Simulation summary

Task: estimate the transition-state theory with Eckart tunneling on r2SCAN-D4//ωB97X-D3(BJ) result for the gas-phase proton-transfer reaction SiHF3 + H2 → SiH2F2 + HF (remark: the same calculation in ωB97M-V missed its lab check on rates).
Answer: log₁₀[k∞(100 °C)/(cm³ molec⁻¹ s⁻¹)] -45.6, log₁₀[k∞(200 °C)/(cm³ molec⁻¹ s⁻¹)] -38.4, log₁₀[k∞(300 °C)/(cm³ molec⁻¹ s⁻¹)] -33.7 and log₁₀[k∞(400 °C)/(cm³ molec⁻¹ s⁻¹)] -30.4

Q: What does transition-state theory with Eckart tunneling on CCSD(T)//ωB97X-D3(BJ) give for the gas-phase proton-transfer reaction WO2ClI + HI → WO2I2 + HCl (remark: the same calculation in ωB97M-V missed its lab check on rates; its basis overbinds saddles with such heavy atoms, so the barrier is probably too low)?
A: The log₁₀[k∞(100 °C)/(cm³ molec⁻¹ s⁻¹)] is -21.9, the log₁₀[k∞(200 °C)/(cm³ molec⁻¹ s⁻¹)] is -20.2, the log₁₀[k∞(300 °C)/(cm³ molec⁻¹ s⁻¹)] is -19.0 and the log₁₀[k∞(400 °C)/(cm³ molec⁻¹ s⁻¹)] is -18.2.

Q: What does transition-state theory with Eckart tunneling on ωB97M-V//ωB97X-D3(BJ) give for the gas-phase ligand exchange SiCl(CH2CH3)2(CH3) + Zn(C2H5)2 → SiCl(CH2CH3)3 + Zn(C2H5)(CH3) (remark: not checked against measurements; a lower saddle may exist)?
A: The log₁₀[k∞(100 °C)/(cm³ molec⁻¹ s⁻¹)] is -42.1, the log₁₀[k∞(200 °C)/(cm³ molec⁻¹ s⁻¹)] is -36.8, the log₁₀[k∞(300 °C)/(cm³ molec⁻¹ s⁻¹)] is -33.4 and the log₁₀[k∞(400 °C)/(cm³ molec⁻¹ s⁻¹)] is -31.0.

Task: estimate the transition-state theory with Eckart tunneling on r2SCAN-D4//ωB97X-D3(BJ) result for the oxidative addition reaction Ir(Me-amd)(CO)(g) + CH3OH(g) → IrH(Me-amd)(CH3O)(CO)(g) (Me-amd: N,N'-dimethylacetamidinate) (remark: the same calculation in ωB97M-V missed its lab check on rates; overstated, as the saddle lies below the reactants; may be far slower at low pressure).
Answer: log₁₀[k∞(100 °C)/(cm³ molec⁻¹ s⁻¹)] -9.4, log₁₀[k∞(200 °C)/(cm³ molec⁻¹ s⁻¹)] -9.3, log₁₀[k∞(300 °C)/(cm³ molec⁻¹ s⁻¹)] -9.4 and log₁₀[k∞(400 °C)/(cm³ molec⁻¹ s⁻¹)] -9.9